{"formula": "tetragonal Au1 Cu2 In1 Sn2", "sg": "P-4m2", "xc": "r²SCAN+rVV10", "ΔEf [eV per atom]": -0.02}
{"formula": "tetragonal Ca1 Ga2 N4 Si1", "sg": "I-42m", "xc": "LDA", "remark": "doubtful: it includes the strain energy of another functional's geometry", "ΔEf [eV per atom]": -1.04}
{"formula": "monoclinic As1 Nb1 P2 Ta2", "sg": "Cc", "xc": "GGA-PBEsol", "ΔEf [eV per atom]": -0.91}
{"formula": "rhombohedral Pb3 Se1 Te4 Zn2", "sg": "R3m", "xc": "PET-OMAD-S (machine-learned potential)", "ΔEf [eV per atom]": -0.30}
{"formula": "Pt3IrSi2", "sg": "Cm", "xc": "PET-OMat-S (machine-learned potential)", "ΔEf [eV per atom]": -0.72}
{"formula": "monoclinic Hf1 Mg1 O4 Zn1", "sg": "Cm", "xc": "r²SCAN", "ΔEf [eV per atom]": -2.86}
{"formula": "monoclinic S7 Si2 Y2", "sg": "C2/m", "xc": "SevenNet-l3i5 (machine-learned potential)", "ΔEf [eV per atom]": -1.17}
{"formula": "rhombohedral I1 Na2 O6 Sc1", "sg": "R-3", "xc": "HSE", "ΔEf [eV per atom]": -1.69}
{"formula": "tetragonal Au1 Cu1 Pt1 Ti1", "sg": "I-4m2", "xc": "AM05", "ΔEf [eV per atom]": -0.50}
{"formula": "monoclinic S1 Se2 Sn4 Te1", "sg": "C2/m", "xc": "r²SCAN+SOC", "remark": "doubtful: it includes the strain energy of another functional's geometry", "ΔEf [eV per atom]": -0.34}
{"formula": "tetragonal Al1 Cu3 S4", "sg": "I-42m", "xc": "vdW-DF3-opt2", "remark": "doubtful: it includes the strain energy of another functional's geometry", "ΔEf [eV per atom]": -0.62}
{"formula": "tetragonal Bi1 La1 Zr1", "sg": "P4/nmm", "xc": "GGA-PBEsol", "ΔEf [eV per atom]": -0.64}